Calculated properties

ZnGa4Al4 [I4/mmm, tetragonal] by r²SCAN => plasma frequency 10.53 eV, rms Fermi velocity 14.0 ×10⁵ m/s, resistivity times mean free path 6.55 ×10⁻¹⁶ Ω m², lowest plasma frequency 10.37 eV, highest plasma frequency 10.61 eV, resistivity times mean free path along best axis 6.55 ×10⁻¹⁶ Ω m²
Y2Zn5Ga3 [P-4m2, tetragonal] by r²SCAN => wavelength (dip in reflectance) 400 nm, reflectance (dip in reflectance) 54 %
GaF3 [Cmcm] by r2SCAN with spin–orbit coupling => valence spin splitting 0.00 meV, valence spin splitting coefficient α 0.00 eV Å, conduction spin splitting 0.00 meV, conduction spin splitting coefficient α 0.00 eV Å
YNiAuSi2 [I-4m2, tetragonal] by r²SCAN => bulk modulus 138 GPa